Calculated properties

Crystal & Symmetry & System & Method & Result \\
\hline
CsKIn2O2 & Cm, #8 & - & HISS & calculated minimum vertical band gap 2.097 eV \\
ordered GaP0.75Sb0.25 & P-43m, #215 & - & r2SCAN50 & calculated minimum vertical band gap 3.083 eV \\
SrCoO6Br & P312, #149 & +1% uniaxial strain parallel to [0001] & DD-RSH-CAM & calculated minimum vertical band gap 4.919 eV \\
3R-MoSSe & - & pressurized to 6 GPa & r2SCAN+D3(BJ) & calculated minimum vertical band gap 1.798 eV \\
KIrS2 & P-3m1, #164 & - & LDA (VWN) & calculated minimum vertical band gap 1.225 eV \\
CdCN2 & R-3m, #166 & (11-20)-plane biaxial strain: +1.6%, cell clamped out of plane & DD-RSH-CAM & calculated minimum vertical band gap 4.296 eV \\
MgV2S6 & C2/m, #12 & -1.5% isotropic strain within the (001) plane & r²SCAN & calculated minimum vertical band gap 1.001 eV \\
NaSrInF6 & P312, #149 & pressurized to 7.5 GPa & HSEsol & calculated minimum vertical band gap 8.015 eV \\
SbN & C2/m, #12 & - & rev-vdW-DF2 & calculated minimum vertical band gap 1.583 eV \\
BaSnF6 & Cmme, #67 & - & N12-SX & calculated minimum vertical band gap 7.004 eV \\
MgYNO & Pmc21 & - & SCAN & calculated minimum vertical band gap 1.905 eV \\
ScInW2N6 & Pm, #6 & (100)-plane biaxial strain: -3%, cell clamped out of plane & HSEsol & calculated minimum vertical band gap 2.530 eV; strain-induced change in total energy 28.67 meV per atom; mean in-plane stress σ∥ (positive = tensile) -11.68 GPa \\
ordered CaS0.5Se0.5 & R-3m, #166 & -1.5% isotropic strain within the (0001) plane & HSE & calculated minimum vertical band gap 3.893 eV \\
K2NaVO8 & I-42m, #121 & - & AM05 & calculated minimum vertical band gap 1.196 eV \\
Au2ZnSiS4 & Pmn21 & - & HISS & calculated minimum vertical band gap 2.958 eV \\
Sc3In2Al2N7 & R-3m, #166 & +2% isotropic strain within the (0001) plane & HSE & calculated minimum vertical band gap 2.427 eV; strain-induced change in total energy 13.60 meV per atom; mean in-plane stress σ∥ (positive = tensile) 9.796 GPa \\